The recoil ejection of AlCl from the surface of initially bare Al(110), then modified (added Cl: 4.4 per nm²) (kick along the outward normal to the group fragment of 1 Al and 1 Cl as a whole with ligands that it shared with its neighbours, which has 7 Al-Al, 1 Al-Cl and 1 Cl-Al bonds to the surface and whose Al lies 2.12 Å below the highest atom, 0.90 nm² cell at 0 K) was studied in r2SCAN meta-GGA, where its mean length of its Al-Al bonds to the surface before the kick equals 2.85 Å, its aluminum–chlorine bond length to the surface before the kick equals 2.48 Å, its chlorine–aluminum bond length to the surface before the kick equals 2.27 Å, its d(Al-Cl) within the group, prior to the kick equals 2.47 Å, its net Bader charge on the group before the kick equals -0.20 e and its net Bader charge of the kicked aluminum atom prior to recoil equals 0.66 e.